Simulation summary

interstitial O near the interface of amorphous SiO2 on amorphous InGaZnO4 (model 2), 1.9 Å into the amorphous SiO2 from interface 2, bonded to 1 O at charge +1, bonded to 1 In + 1 Si at charge -2 / HISS (remark: one site in one model; includes a wider rearrangement of the stack; the defect moves or rebonds away from this site; not converged with the cell's size; the same calculation in HSE06 missed its lab check) / Fermi level above the amorphous InGaZnO4 VBM at which charge states 0 and -2 have equal formation energy 1.92 eV